Computed values

Within DD-PBE0 on HSE06 geometries, a C-for-O substitution in monoclinic zirconium(IV) oxide (No. 14) (charge +1, spin 1/2, on the O site with 3 Zr at a mean 2.09 Å, about C1 symmetry, nucleus: O with 1 C at 1.38 Å and 3 Zr at 2.13 to 2.80 Å, 1.38 Å from the atom with the most spin) (remark: this charge is never the stable one) is found to have a ¹⁷O hyperfine coupling (Axx + Ayy + Azz)/3 of -13.1 MHz, an anisotropic ¹⁷O hyperfine coupling constant b (A∥ = a + 2b) of -20.2 MHz, a CQ(¹⁷O) of -7.36 MHz and a ∫(ρ↑ − ρ↓) dV over the atom's Voronoi cell of 0.120 electrons. Within rev-vdW-DF2, SiH₄* decomposition to SiH₃* + H* over Ni/Si-terminated NiSi(111) with 2.6 atoms/nm² of predeposited silicon (1.16 nm² of surface per periodic cell) is found to have a dTS(Si-H), breaking bond of 1.75 Å, a modulus of the imaginary harmonic frequency of the transition structure on a rigid slab of 165 cm-1, a q_Bader(ads) at the TS of -0.02 e and a ZPVE correction to the forward barrier height of -0.03 eV. Hydrogen atoms inserted at random interstitial positions in scandium trialuminide (No. 221) (concentration of 2.9 per 100 lattice sites, initially placed at the site identified by a DFT search) was studied in LDA on PBEsol geometries (remark: the interstitials may not be on their most stable site), where its Fermi-level DOS per atom equals 0.34 states/(eV atom). Within B2GP-PLYP-D3(BJ)//ωB97X-D3(BJ), the gas-phase dissociation Si(iPr)F3 → SiF3 + iPr (remark: not checked against measurements) is found to have a dissociation energy at 0 K of 3.93 eV. Within PBEsol + Landauer transport, hcp Ru(101̄0) / 6.9 C atoms nm⁻² / hcp Ru(101̄0) (stacking from bottom to top, close-packed rows parallel) (remark: the same calculation in r2SCAN missed its lab check on sharp joins of pure metals; an idealized interface) is found to have a specific resistance of 0.743 fΩ m², a mean electron reflection probability of 51.1 % and a ballistic Landauer conductance per unit area of 0.6883 ×10¹⁵ S/m². Within CCSD(T)//PBE0-D3(BJ), the gas-phase reaction Zn(N(CH3)2)(C2H5) → ZnH(N(CH3)2) + C2H4 (remark: the same calculation in ωB97M-V missed its lab check on main-group barriers) is found to have an activation enthalpy at 298 K (one step) of 200.1 kJ mol⁻¹. Dy-doped tetragonal (P42/nmc) ZrO₂ with Dy on 18.8% of cation sites and compensating vacancies on 4.69% of O sites (σ = 0, single SQS configuration, Zr₂₆Dy₆O₆₁) was studied in r2SCAN+rVV10 (remark: this method missed its lab check; nearer to cubic than to tetragonal), where its mean strain-clamped static permittivity, electronic plus ionic equals 33.3, its smallest principal value of εr^S (static) equals 30.7, its intermediate principal clamped static permittivity ε^S equals 34.2 and its largest principal static dielectric constant at fixed strain equals 35.0. Within B2GP-PLYP-D3(BJ)//ωB97X-D3(BJ), the gas-phase dissociative ionization e⁻ + Si(OH)(OtBu) → Si(OtBu) + OH⁺ + 2 e⁻ (remark: not checked against measurements) is found to have a thermodynamic energy threshold E_thr at 0 K of 18.19 eV.